First-principles data

With r2SCAN+rVV10 with HSE06 band edges, we obtain for interstitial Ru in 1T-HfS2 (P-3m1) (remark: a lower state may be missing) a highest stable charge of 2 e.

With HSE06 on r2SCAN geometries, we obtain for an O atom (bonded to 1 Ga and 3 Zn; 3.73 Å from the defect) at interstitial H (charge -1; as a hydroxyl; nearest metals Ga at 2.5 Å, Ga at 2.6 Å, Zn at 2.6 Å, Zn at 2.9 Å and Zn at 3.4 Å) in a-GaZnO (Ga:Zn = 1:1) (remark: such values missed their lab check; a learned potential made the glass; metals trap two of the electrons; includes a lasting rearrangement of the glass) a quadrupole coupling C_Q of ¹⁷O of -2.22 MHz.

Calculations on PH₃ on the (100) surface of rhodium with optB88-vdW//rev-vdW-DF2 (remark: the same calculation in rev-vdW-DF2 missed its lab check on binding energies) yield a harmonic free energy of adsorption at 10 Pa (200 °C) of -0.61 eV, a harmonic free energy of adsorption at 10 Pa (300 °C) of -0.39 eV and a harmonic free energy of adsorption at 10 Pa (400 °C) of -0.18 eV.

Calculations on the etch step (*Ge)GeF3 + F(g) → *Ge• + GeF4(g) (F• breaking the last Ge-Ge back bond; once the site has reacted with 2 F2) on Ge(111), with one F on each top Ge atom (1.25 nm² cell) with rev-vdW-DF2//r2SCAN+rVV10 (remark: r2SCAN+rVV10 missed its lab check on barriers; an adsorbed atom starts beneath the surface; its electronic state is in doubt; no saddle was found; semilocal DFT tends to lower or remove radicals' barriers) yield an overall barrier (largest rise from any state to a later one, desorption included) of 0.33 eV.

With ωB97M-V//ωB97X-D3(BJ), we obtain for the gas-phase ion-pair formation e⁻ + TeH(hmds) → Te(hmds)⁺ + H⁻ + e⁻ (hmds: bis(trimethylsilyl)amido) (remark: not checked against measurements) a thermochemical threshold energy at 0 K of 9.05 eV.

With PBEsol on HSE06 geometries, we obtain for Mn on the Al site in alpha-Al₂O₃ (R3̄c) (charge -1, spin 5/2, about C3 symmetry, nucleus: O with 3 Al at 1.80 to 1.92 Å and 1 Mn at 1.99 Å, 1.99 Å from the atom with the most spin, mean of 3 alike) an isotropic ¹⁷O hyperfine coupling a of -6.27 MHz, an axial ¹⁷O hyperfine coupling b (A∥ = a + 2b) of -1.29 MHz, a quadrupole coupling eQVzz/h of ¹⁷O of 1.94 MHz and a net spin on the atom (in its Voronoi cell) of 0.091 electrons.

With rev-vdW-DF2, we obtain for CH_S in free-standing monolayer 1T-ZrS₂ a most stable charge with Fermi level in mid gap of -1 e.

With HSE, we obtain for interstitial H near the interface of Al2O3 on cation-terminated In0.5Ga0.5As(001) (7.3 Å into the In0.5Ga0.5As from interface 1, the upper cation-terminated (001) face of In0.5Ga0.5As against Al2O3, bonded to 1 As at charge +1, bonded to 1 Ga at charge -1, Fermi level at the VBM of In0.5Ga0.5As, against H2 molecules) (remark: one site in one model; not checked against measurements) a formation energy (charge +1) of 0.66 eV, a formation energy (charge 0) of 1.73 eV and a formation energy (charge -1) of 2.17 eV.